Calculated properties

Within r2SCAN meta-GGA, Y<sub>5</sub>RuCu<sub>4</sub> [P4/mmm] is found to have an imaginary part of the dielectric constant due to interband transitions at 0.5 eV of 71, an imaginary part of the dielectric constant due to interband transitions at 0.75 eV of 41, an imaginary part of the dielectric constant due to interband transitions at 1 eV of 28, an imaginary part of the dielectric constant due to interband transitions at 1.25 eV of 15, an imaginary part of the dielectric constant due to interband transitions at 1.5 eV of 12 and an imaginary part of the dielectric constant due to interband transitions at 2 eV of 11.